Compound; Case; Theory; Remark; Result
extra O atom at an interstitial site near the amorphous Al2O3/amorphous InGaZnO4 interface; 0.9 Å into the amorphous Al2O3 from interface 2, bonded to 2 O at charge +2, bonded to 3 Al at charge -2; DFT (r2SCAN); "one site in one model; a metastable level in HSE06; not converged with the cell's size; the same calculation in HSE06 missed its lab check"; thermodynamic transition level ε(0/-1) relative to the valence band maximum of amorphous InGaZnO4 1.42 eV
clean alpha-Al2O3 (0001); ordered monolayer of the phosphonic acid C7H9O3P (R-PO(OH)2 → RPO3H* + H*, R = benzyl, H* on a surface anion), 5.11 molecules per nm², 2 per cell; rev-vdW-DF2; "not checked against measurements; protons moved, so the layer isn't quite the equation's product; the molecules pull a cation off the surface, and may etch it"; "energy change per molecule on reaction of the gas with the uncoated surface (negative if energy is released) -3.42 eV; monolayer formation energy per unit area from the uncoated surface and the gas (negative if favourable) -17.5 eV/nm²"
a free-standing (101) film of 6 cation layers cut from tetragonal (P42/nmc) ZrO2; indexed on a 3.6 × 3.6 × 5.2 Å cell, bare, doped with 1 Ce for Zr per 45 Å² cell, dopants in the middle layers; r2SCAN+rVV10; not checked against measurements; "solution energy per Ce, taking up fluorite CeO2 and giving off monoclinic ZrO2 0.364 eV per Ce; abs. change in face-to-face E_vac offset (doped vs. undoped) 0.01 eV"
rhombohedral bismuth(III) selenide; point defect Ni_i; r2SCAN+rVV10 with HSE06 band edges; "a lower state may be missing; a further charge may be stable; this method missed its lab check"; "highest stable charge state 2 e; lower end of the stable charge-state range 0.00 e"
unmodified RuAl (110) surface; ordered monolayer of the sulfonic acid C12H26O3S (R-SO3H → RSO3* + ½ H2, R = dodecyl); optB88-vdW on rev-vdW-DF2 geometries; "not checked against measurements; r2SCAN+rVV10's magnetism here may be an artefact; a small difference, which magnifies errors"; differential reaction energy per molecule from 3.19 to 3.99 molecules/nm² (negative = favorable) -2.9 eV
F out-diffusion at the Si/Ti-terminated (131) face of C54-type TiSi2; axes a < b < c, the most weakly bound atom of an adsorbed layer of 5.4 F atoms/nm² (4 per cell), with the others left on the surface, from its most stable site up to 2.15 Å deep to that on the surface; r2SCAN+rVV10 + harmonic transition-state theory on rescaled rev-vdW-DF2 geometries and vibrations; "not checked against measurements; the saddle leads to a state with a displaced host atom"; "base-10 logarithm of the rate constant in s⁻¹ at 200 °C 10.6; base-10 logarithm of the rate constant in s⁻¹ at 300 °C 10.9; base-10 logarithm of the rate constant in s⁻¹ at 400 °C 11.2"
bare monoclinic WO3(001); ordered monolayer of the carboxylic acid C7H5F9O2 (R-COOH → RCOO* + H*, R = 1H,1H,2H,2H-perfluorohexyl, H* on a surface anion), 1.84 molecules per nm², 1 per cell; rev-vdW-DF2; "this kind of calculation missed its lab check; such changes were mostly too negative; protons moved, so the layer isn't quite the equation's product"; ΔΦ (vacuum level shift, no band bending) -1.06 eV
the gas-phase dissociative ionization e⁻ + ZrCp(NH2)2 → Zr(NH2)2⁺ + Cp + 2 e⁻; -; CCSD(T)//ωB97X-D3(BJ); not checked against measurements; thermochemical threshold at 0 K 10.74 eV